| crystal | theory | remark | energy required to form a Mo vacancy [eV] | Mo self-interstitial atom formation energy [eV] |
|---|---|---|---|---|
| Mo self-diffusion along the Σ13 (431)[-111] symmetric tilt grain boundary in bcc Mo | RPBE | the same calculation in r2SCAN missed its lab check | 1.64 | 2.07 |